Calculated properties

1. the reaction CH3C(CH3)NCH* → CH3C(CH3)NC* + H* on Ni/Si-terminated NiSi(111): r2SCAN+rVV10//rev-vdW-DF2 (remark: the same calculation in rev-vdW-DF2 missed its lab check) transition-state energy relative to the adsorbed reactant 1.21 eV
2. reaction cyclo[C(C(C)2)CHCHC(CH2)CHCH]* → cyclo[C(CC)CHCHC(CH2)CHCH]* + C* on Ru(0001): optB88-vdW//rev-vdW-DF2 (remark: the same calculation in rev-vdW-DF2 missed its lab check) transition-state energy relative to the adsorbed reactant 1.03 eV
3. the reaction SiC* → C* + Si* on Al/Co-terminated CoAl(110): r2SCAN+rVV10//rev-vdW-DF2 (remark: the same calculation in rev-vdW-DF2 missed its lab check; the slab's lower magnetic state isn't used) transition-state energy relative to the adsorbed reactant 0.39 eV
4. decomposition of surface-bound HCO to surface-bound CH and oxygen adatom on Mo(110): r2SCAN+rVV10//rev-vdW-DF2 (remark: the same calculation in rev-vdW-DF2 missed its lab check) transition-state energy relative to the adsorbed reactant 0.29 eV
5. elementary step AlH(CH<sub>3</sub>)<sub>2</sub>Cl* → AlH(CH<sub>3</sub>)<sub>2</sub>* + Cl* at the Al/Ni-terminated (110) surface of NiAl: optB88-vdW//rev-vdW-DF2 (remark: the same calculation in rev-vdW-DF2 missed its lab check) transition-state energy relative to the adsorbed reactant 0.42 eV
6. dissociation of adsorbed SiO into adsorbed O and Si on Al-terminated Al<sub>3</sub>Ta(110): rev-vdW-DF2 (remark: this method missed its lab check) transition-state energy relative to the adsorbed reactant 0.08 eV, apparent activation energy relative to the gas-phase reactant -2.12 eV
7. the reaction Al(CH3CH(CH2)CH3)3F* → Al(CH3CH(CH2)CH3)2F* + CH3CH(CH2)CH3* on Al-terminated Al3Ti(110): RPBE//rev-vdW-DF2 (remark: an earlier saddle may be higher; only an estimate, as no saddle converged) transition-state energy relative to the adsorbed reactant 0.36 eV
8. breakdown of NH<sub>2</sub>NH already adsorbed on copper (111) into NH<sub>2</sub>* and NH*: rev-vdW-DF2 (remark: this method missed its lab check) transition-state energy relative to the adsorbed reactant 1.00 eV
9. decomposition of surface-bound HCOO to surface-bound HCO and oxygen adatom on Rh(111): r2SCAN+rVV10//rev-vdW-DF2 (remark: the same calculation in rev-vdW-DF2 missed its lab check; the slab's lower magnetic state isn't used) transition-state energy relative to the adsorbed reactant 1.17 eV
10. splitting of Ti(HBr)NBr<sub>3</sub>* into TiNBr<sub>3</sub>* + HBr* on the mixed nitrogen/titanium-terminated TiN(100) surface: rev-vdW-DF2 (remark: this method missed its lab check; freeing the products takes more than this barrier; only an estimate, as no saddle converged; a reactant or product has no intact minimum) transition-state energy relative to the adsorbed reactant 0.14 eV
11. decomposition of surface-bound H<sub>2</sub>O to surface-bound OH and hydrogen adatom on Ni(111): rev-vdW-DF2 (remark: this method missed its lab check) transition-state energy relative to the adsorbed reactant 0.92 eV, apparent activation energy relative to the gas-phase reactant 0.48 eV
12. decomposition of surface-bound CCOH to surface-bound CCO and hydrogen adatom on Ir(211): optB88-vdW//rev-vdW-DF2 (remark: the same calculation in rev-vdW-DF2 missed its lab check) transition-state energy relative to the adsorbed reactant 1.12 eV